DFT results

Q: What does r2SCAN+rVV10 give for an O(F) center (next to 1 Fe and 2 Mg) in MgFeF4 (magnesium iron fluoride) (space group C2/c, monoclinic) (1 in 16) (remark: doubtful: it includes the strain energy of another functional's geometry)?
A: The substitution energy E_sub is 1.46 eV.

Q: What does HSE06+D3(BJ) give for BaRh2F12 (space group P-1)?
A: The net magnetic moment μ is 0.27 μB/atom.

Q: What does r2SCAN+D3(BJ) give for Hg substituting for Ga (site 2 of 3) in Ga3Al5As7Sb (space group Cm) (1 in 6)?
A: The substitution energy E_sub is 1.81 eV.

Q: What does r²SCAN give for the Ti-Fe-Pd compound Ti4FePd3 (space group P4/mmm, tetragonal)?
A: The calculated electronic band gap is 0.00 eV.

Q: What does r²SCAN give for a neutral S vacancy (site 5 of 6) in Zn7S6Se (space group Cm) (28-atom cell)?
A: The calculated largest eigenvalue gap in the neighborhood of the Fermi level is 2.433 eV and the calculated energy gap between occupied and unoccupied states is 2.433 eV.

Task: estimate the Hartree-Fock result for a V(K)[0] center (site 2 of 2) in K4Hf5O12 (potassium hafnium oxide) (space group P-3m1, trigonal) (42-atom cell).
Answer: total magnetization of the cell 1 Bohr magnetons and largest atomic spin magnetic moment 0.607 Bohr magnetons

Q: What does PBEsol+D3 give for a film with its surfaces parallel to the (100) planes of HgZnS2 (mercury zinc sulfide) (about 10 Å thick (on the ordered crystal's own axes))?
A: The calculated minimum vertical band gap is 1.553 eV.

Task: estimate the PET-OMat-S (machine-learned potential) result for MnFeNiGa (space group F-43m) (remark: without LO-TO splitting).
Answer: highest Γ-point phonon frequency 258 1/cm

Task: estimate the HISS result for calcium pyrovanadate(110) (space group C2/m, monoclinic) (5.6 Å film).
Answer: CBM depth below vacuum 2.81 eV

Task: estimate the HSEsol result for MnFeSi (manganese iron silicide) (space group P-62m, hexagonal).
Answer: DOS within ~0.2 eV of EF 0.238 states/eV per atom, spin polarization around the Fermi energy -58.80 % and largest atomic spin magnetic moment 3.431 Bohr magnetons

Q: What does r2SCAN+rVV10 give for a V(Sb)[0] center (site 1 of 2) in Sb2SnSe5 (space group P1, triclinic) (32-atom cell, from the pure elements)?
A: The energy of formation is 1.53 eV.

Task: estimate the rVV10 result for Nb8Se3S (space group I4mm, tetragonal).
Answer: average volume per atom 19.4 Å3/atom

Task: estimate the PBEsol result for Cd substituting for Al (site 3 of 3) in Ga2Al3BAs6 (space group Cm) (1 in 18).
Answer: substitution energy E_sub 1.21 eV

Q: What does SCAN give for a P(Zn) center in zinc tin antimonide (space group I-42d, tetragonal) (1 in 8)?
A: The calculated energy gap between occupied and unoccupied states is 0.000 eV.

Task: estimate the HSE06+D3(BJ) result for Bi2O2BrI (space group P4mm, tetragonal).
Answer: calculated minimum vertical band gap 2.810 eV and hole effective mass (harmonic mean over directions) 0.641 m_e

Q: What does HSE06 give for the (100) surface of Cs2HfCl4Br2 (space group C2/m) (12.7 Å film)?
A: The CBM depth below vacuum is 1.88 eV.

Q: What does LDA give for Ga4Al2As3P3 (space group C2, monoclinic) (remark: doubtful)?
A: The electron effective mass m* is 0.26 m_e.

Task: estimate the LDA result for a Ta(Ca) center (14-fold site) in Sr-Ca-Mg compound SrCa8Mg4 (space group C2/m, monoclinic) (1 in 16).
Answer: DOS within ~0.4 eV of EF 1.148 states/eV per atom

Task: estimate the r²SCAN result for a Pt(Al) center (next to 6 Al and 8 Ru) in Ru-Al compound Ru2Al3 (space group I4/mmm, tetragonal) (3.7% Pt).
Answer: DOS within ~0.4 eV of EF 0.274 states/eV per atom

Q: What does r²SCAN give for a V(N)[0] center in Zr6CN (space group P-31c, trigonal) (32-atom cell)?
A: The DOS within ~0.4 eV of EF is 0.852 states/eV per atom.

Task: estimate the r2SCAN+D3(BJ)+SOC result for Fr2NaAsBr6 (space group Fm-3m).
Answer: calculated electronic band gap 2.71 eV

Q: What does HSEsol give for a Ta(Zr) center (8-fold site) in Zr-Ga-Sn compound Zr5GaSn3 (space group P63/mcm, hexagonal) (1 in 20)?
A: The DOS within ~0.4 eV of EF is 0.462 states/eV per atom.

Task: estimate the optB88-vdW result for an O(i)[0] center in Nb-Sn compound NbSn5 (space group Pmma, orthorhombic) (24-atom cell).
Answer: DOS within ~0.4 eV of EF 0.471 states/eV per atom

Q: What does BLYP give for Al substituting for Si (next to 4 Si) in GeSi2 (space group Pmna) (1 in 16) (remark: doubtful: it includes the strain energy of another functional's geometry)?
A: The substitution energy E_sub is 0.16 eV.